| Formula | Space group | System | Method | Remark | Result |
|---|---|---|---|---|---|
| the reactant complex of the gas-phase ligand exchange AlHCl2 + BH3 → AlH2Cl + BH2Cl | - | singlet | ωB97X-D3(BJ) | - | entropy at 298 K and 1 bar relative to the separated reactants -144.2 J/(mol K); Al-B distance (additional bond between the two reactants) 2.13 Å; Al-B Mayer bond order (additional bond between the two reactants) 0.42; H-B distance (additional bond between the two reactants) 1.29 Å; H-B Mayer bond order (additional bond between the two reactants) 0.51; total Hirshfeld charge on the first reactant's atoms 0.15 e |
| WN | Pm-3m | interstitial B, under 1 bar each of B2H6 and H2, if no compound forms | PBEsol on rescaled r²SCAN geometries | not checked against measurements; beyond the dilute limit, so only a formal value | log10 of the solubility in B atoms per host atom (100 °C) 8.5; log10 of the solubility in B atoms per host atom (400 °C) 6.5; log10 of the solubility in B atoms per host atom (800 °C) 5.7 |
| HCOO adsorbed on Mo(110) precovered with 3.6 PF3 per nm² | - | 1.12 nm² cell | rev-vdW-DF2 | - | net Bader charge on the adsorbate -1.19 e; work function change on adsorption 0.12 eV; highest harmonic wavenumber of the adsorbate 3030 cm-1 |
| sapphire (aluminum(III) oxide) | - | C at the O position | HSE06 | the carriers may be the host's own; a charge may not be stable; a further charge may be stable | highest stable charge 6 e |